stannite Ag2S4SnZn; SevenNet-0+D3(BJ) (machine-learned potential); formation energy: -0.44 eV/atom
KLuTe2 (R-3m, No. 166); SevenNet-l3i5 (machine-learned potential); formation energy: -1.37 eV/atom
AuRhTe2 (R-3m, No. 166); MS1; formation energy: -0.33 eV/atom
TaNO (C2/m); hybrid DFT (HSE06) (remark: doubtful: it includes the strain energy of another functional's geometry); formation energy: -2.03 eV/atom
P2S3 (Pnma, No. 62); PET-OMat-S+D3(BJ) (machine-learned potential); formation energy: -0.14 eV/atom; vs observed: P2S3 (phase not stated): formation enthalpy = -80 kJ/mol
Hf2Nb2Zn (I4/mmm, No. 139); OFR2; formation energy: -0.11 eV/atom
HfS2 (Pca21); vdW-DF; formation energy: -1.68 eV/atom
MgS2Sn (P6_3mc, No. 186); SCAN+rVV10; formation energy: -0.98 eV/atom
Ag5Au (Pmmm, No. 47); GAM; formation energy: -0.02 eV/atom
Rb3S2Se2Ta (Fmm2, No. 42); r2SCAN+D3(BJ) (remark: doubtful: it includes the strain energy of another functional's geometry); formation energy: -1.43 eV/atom
NiPd5 (Cmmm, No. 65); PET-OMat-S (machine-learned potential); formation energy: 0.01 eV/atom
ordered AlAs0.25Sb0.75 (Amm2, No. 38); DFT-PBEsol; formation energy: -0.16 eV/atom